compound  symmetry  method  result
Sc$_{2}$RuB$_{6}$  Pbam, No. 55  r²SCAN  number of 3d electrons per scandium atom in filled states 1.8; band center ε_3d − E$_{F}$ of occupied Sc states -3.55 eV; number of 4d electrons per ruthenium atom in filled states 7.0; band center ε_4d − E$_{F}$ of occupied Ru states -3.69 eV; number of 2p electrons per boron atom in filled states 2.6; band center ε_2p − E$_{F}$ of occupied B states -4.82 eV
rhombohedral Fe-I boracite (Fe$_{3}$B$_{7}$O$_{13}$I)  -  r²SCAN+U  incompressibility 150 GPa